Simulation summary

With HSE06, we obtain for YAuSO in Cm a calculated band gap of 2.57 eV.
Calculations on tetragonal CaWO4 with DD-r2SCANH+SOC yield a calculated band gap of 6.99 eV.